formula	symmetry	system	method	remark	result
LaCaS2	P4/mmm, tetragonal	-	GGA-PBEsol	-	θ_D from elastic constants 370.6 K
Ni2Co	I4_1/amd, tetragonal	(001) surface plane, slab thickness = 15.5 Å	BEEF-vdW	-	calculated energy gap 0.0 eV
Pt2Nb3Zr3	R32, rhombohedral	-	WC	doubtful: it includes the strain energy of another functional's geometry	ΔE_mix vs. Pm-3n Nb3Pt and Pm-3n Zr3Pt -10.83 meV per atom
ordered ReSe0.5Te1.5	P-1, triclinic	neutral interstitial selenium (Se_i), 36-atom cell, chemical potentials of the pure elements	GGA-PBEsol	doubtful: it includes the strain energy of another functional's geometry	ΔE_f 1.6 eV
BiSbAs2	Pm	neutral Sb-on-Bi antisite, 32-atom cell	r²SCAN	-	density of electronic states g(E) within roughly 0.4 eV on either side of the Fermi level 0.127 states/eV per atom
A15 SnV3	-	tin-site titanium (Ti_Sn), with 25% titanium	vdW-DF3-opt2	-	density of electronic states g(E) within roughly 0.4 eV on either side of the Fermi level 1.230 states/eV per atom
Sn4CaSe6	Cmm2, orthorhombic	(010) surface plane, slab thickness = 8.8 Å	HSE	doubtful: it includes the strain energy of another functional's geometry	specific surface energy 0.2 J m-2
VTa3N4	P-6m2, hexagonal	(11-20) surface plane, slab thickness = 4.3 Å	SG4	-	specific surface energy 3.5 J m-2